Computed values

Within DFT (PBE), Ba2SrHf3O9 [P-3m1, no. 164] (remark: doubtful) is found to have a formation energy of -3.38 eV/atom.
Within MACE-MPA-0 (machine-learned potential), Ta4Nb2N3 [C2/m] is found to have a formation energy of -0.90 eV/atom.
Within PET-OMat-S (machine-learned potential), NaKNbSe2 [P3m1] is found to have a shear modulus (Hill average) of 7.93 GPa, a Young's modulus (Hill average) of 21.41 GPa, an elastic constant C11 of 47.15 GPa, an elastic constant C12 of 18.04 GPa, an elastic constant C13 of 11.55 GPa and an elastic constant C33 of 39.55 GPa.
Within DFT-LDA, CdZnHg2Te4 [P-42m, no. 111] (+3% uniaxial strain along [001], other dimensions held) is found to have an energy relative to the unstrained cell of 5.217 meV/atom and a uniaxial stress, positive in tension of 1.770 GPa.
MnCuP [Pnma, no. 62] (on the lattice of MnNiP) was studied in DFT-LDA, where its computed band gap equals 0.00 eV.
FePtCo6 [P4/mmm, no. 123] was studied in SevenNet-l3i5 (machine-learned potential), where its shear modulus (Hill average) equals 83.17 GPa, its Young's modulus (Hill average) equals 220.2 GPa, its elastic constant C11 equals 270.3 GPa, its elastic constant C12 equals 152.9 GPa, its elastic constant C13 equals 190.6 GPa and its elastic constant C33 equals 277.2 GPa.
Within HSEsol, CsNa2CuS2 [P4mm, no. 99] is found to have a computed band gap of 1.41 eV.
La2NiO4 [Fmmm] (+4.5% shear strain between [001] and [110]) was studied in MACE-MPA-0 (machine-learned potential), where its shear stress equals 3.342 GPa.
Li6NBr3 [Fm-3m, no. 225] (at 12 GPa) was studied in HSE06@PBE, where its computed band gap equals 3.67 eV.
Within DFT (PBE), Sr2MnAlO6 [P4/mmm] is found to have a density of states within about 0.2 eV of the Fermi level of 0.555 states/eV per atom, a spin polarisation near the Fermi level of 62.51 % and a largest spin moment on one atom of 2.038 μB.
GeSi5C5Sn [P3m1, no. 156] (+0.5% biaxial strain in the (0001) plane) was studied in DFT (PBE), where its lattice constant a equals 3.268 Å, its lattice constant c equals 16.72 Å, its density equals 4.208 g/cm³, its mean distance to the nearest neighbour equals 1.954 Å, its shortest distance from Ge to its first shell of neighbours equals 2.304 Å and its longest distance from Ge to its first shell of neighbours equals 2.416 Å.
Within DFT (PBE), PtNiGe [Pm, no. 6] (+0.8% biaxial strain in the (010) plane) is found to have a longest distance from Ge to its first shell of neighbours of 2.902 Å and a strain normal to the (010) plane of -1.470 %.